Simulation summary

compound & space group & case & theory & remark & result \\
\hline
V6MnRu & Amm2 & - & DFT-HSE06 & - & D(E) averaged from about 0.4 eV below to about 0.4 eV above E$_F$ 0.676 states/eV per atom \\
CoCu2Al4 & C2/m & (001) surface, 8.0 Å film & DFT-PBEsol & - & D(E) averaged from about 0.2 eV below to about 0.2 eV above E$_F$ 0.516 states/eV per atom \\
MgBa$_2$F$_6$ & - & film, in (100) orientation,, about 8 Å thick (on the ordered crystal's own axes) & DFT (LDA) & - & electron affinity 0.6 eV \\
Al7N2As5 & Cm & Si substituting for As (site 3 of 3), 1 in 10 & DFT-HSE06 & doubtful: it includes the strain energy of another functional's geometry & ΔE$_{sub}$ 2.2 eV \\
ZnPdLaGe$_2$ & I-4m2, #119 & - & PET-OMAD-S (machine-learned potential) & without LO-TO splitting & maximum zone-center phonon frequency (no LO-TO splitting) 235 1/cm \\
Mg$_2$BaP$_2$ & I4/mmm, #139 & Si-on-P substitution ($\mathrm{Si_{P}}$), 1 in 18 & r²SCAN+D3(BJ)-ATM & - & theoretical largest eigenvalue gap in the neighborhood of the Fermi level 0.329 eV; theoretical HOMO-LUMO gap 0.329 eV \\
Al$_4$Pt$_3$Rh & R3, #146 & - & vdW-DF-cx & - & D(E) averaged from about 0.4 eV below to about 0.4 eV above E$_F$ 0.413 states/eV per atom \\
(100)-oriented ordered Mg$_{0.2}$Cd$_{0.2}$Zn$_{0.6}$Te surface & Imm2, #44 & 8.8 Å film & PET-MAD-S 1.6 (machine-learned potential) & - & surface energy 0.3 J/m^2 \\
Cu$_8$Ag & C2/m, #12 & - & DFT-PBEsol & - & D(E) averaged from about 0.4 eV below to about 0.4 eV above E$_F$ 0.297 states/eV per atom \\
In$_7$Au$_2$Ba$_3$ & R-3m, #166 & Ga-on-Au substitution ($\mathrm{Ga_{Au}}$), 16.7% Ga & r²SCAN+D3(BJ)-ATM+SOC & - & D(E) averaged from about 0.4 eV below to about 0.4 eV above E$_F$ 0.433 states/eV per atom \\
(100)-oriented IrTa surface & Pmma, #51 & 13.7 Å film & r²SCAN+SOC & - & D(E) averaged from about 0.2 eV below to about 0.2 eV above E$_F$ 0.577 states/eV per atom \\
L12 NbRu3 & Pm-3m & Pb substituting for Nb, 1 in 8 & HISS & - & D(E) averaged from about 0.4 eV below to about 0.4 eV above E$_F$ 0.797 states/eV per atom \\
RuTlOCl4 & - & neutral Tl vacancy in a sheet, 28-atom cell, from the pure elements & DFT (LDA) & doubtful: it includes the strain energy of another functional's geometry & ΔE$_f$ 2.6 eV \\
Rh$_2$Ir$_7$La$_3$ & C2/m, #12 & - & DFT-r2SCAN & - & lattice constant a 9.283 Å; lattice parameter b 5.358 Å; c-axis length 9.391 Å \\
Rh$_3$CaGe$_2$ & P6/mmm, #191 & - & DFT-r2SCAN & - & G$_H$ 81.82 GPa; Young's modulus (Voigt–Reuss–Hill average) 207.9 GPa; C11 233.6 GPa; C12 74.58 GPa; C13 112.7 GPa; C33 324.3 GPa \\
UNI & P4/nmm, #129 & two-dimensional structure, 1 layer & r²SCAN+D3(BJ) & - & ΔH$_f$ -1.7 eV per atom \\
Au4ZnGe & Fddd & (010) surface, 6.7 Å film & DFT-r2SCAN & doubtful: it includes the strain energy of another functional's geometry & surface energy 0.8 J/m^2 \\
(110)-oriented NbTaTi$_3$ surface & C2/m, #12 & 6.4 Å film & DFT-r2SCAN & - & E$_{vac}$ − E$_F$ 3.6 eV \\
CaAs$_2$ & Pnma, #62 & - & DFT-r2SCAN & - & lattice constant a 6.952 Å; lattice parameter b 3.776 Å; c-axis length 10.58 Å; crystallographic density D$_x$ 4.543 g/cm^3; average nearest-neighbour interatomic distance 2.698 Å; minimum interatomic distance 2.507 Å \\
In$_2$Sb$_4$Te$_9$ & Cm, #8 & - & rev-vdW-DF2 & - & V/N 32 Å^3/atom \\
PtCuCaGe$_2$ & I-4m2, #119 & - & r²SCAN+SOC & - & D(E) averaged from about 0.4 eV below to about 0.4 eV above E$_F$ 0.423 states/eV per atom \\
Au$_4$Pd$_2$Sr & I4/mmm, #139 & neutral Pd vacancy ($\mathrm{V_{Pd}}$), 28-atom cell & DFT-PBEsol & - & D(E) averaged from about 0.4 eV below to about 0.4 eV above E$_F$ 0.348 states/eV per atom \\
ordered Mg$_{0.5}$Hg$_{0.25}$Zn$_{0.25}$Te & P3m1, #156 & neutral Zn vacancy ($\mathrm{V_{Zn}}$), 32-atom cell, from the pure elements & DFT-PBEsol & doubtful & ΔE$_f$ 2.5 eV \\
Na$_3$Ba$_3$SbBi$_2$ & P31m, #157 & - & DFT-r2SCAN & - & theoretical largest eigenvalue gap in the neighborhood of the Fermi level 1.075 eV; theoretical HOMO-LUMO gap 1.075 eV \\